DFT results

Sn₄Ge₇Si in P3m1, -3% biaxial strain in the (0001) plane, other dimensions held by r2SCAN → calculated energy gap 0.00 eV
Mg₂ScAu in P4mm by r2SCAN+SOC → formation energy -0.44 eV atom⁻¹
Sc₂Ti₂BiSb in I4mm by PBEsol (remark: without LO-TO splitting) → highest phonon wavenumber at q = 0 (without LO–TO splitting) 264 cm⁻¹
Rb2CaF4 in I4/mmm by r2SCAN → mass density 3.476 g/cm³, average distance from each atom to its closest neighbor 2.363 Å, a 4.418 Å, unit-cell parameter c 14.05 Å, avg. NN distance at the Ca site (6 neighbors) 2.220 Å
ZrVW₂N₂ in Amm2 by r2SCAN+SOC → formation energy -0.56 eV atom⁻¹
NaGaSbH in P3m1 by PBEsol → electron effective mass 0.22 m₀
Ag3Cu in I4/mmm by LDA → minimum optical phonon frequency ω_min at the Γ point (imaginary modes negative) 125.0 cm⁻¹
Ag₈B₃C in Pm3̄m by r2SCAN → mass density 8.619 g/cm³, average distance from each atom to its closest neighbor 2.419 Å, a 5.591 Å, avg. distance from B to its 8 NNs 2.418 Å, avg. distance from C to its 8 NNs 2.429 Å
In2Si2S3O3 in P1, +2% uniaxial strain along [001] by PET-MAD-S 1.6 (machine-learned potential) → volume per atom 17.3 Å³/atom
BaNiPF in P4/nmm, +1.6% biaxial strain in the (001) plane by PBEsol → density of states within about 0.2 eV of the Fermi energy 0.404 states/eV per atom, strain energy per atom 3.272 meV/atom, mean in-plane stress σ∥ (positive = tensile) 1.601 GPa
PdPt₂Sb₂ in R3̄m by HISS → minimum optical phonon frequency ω_min at the Γ point (imaginary modes negative) 67.97 cm⁻¹
MoSi in P4/nmm by HSE06 → volume per atom 13.8 Å³/atom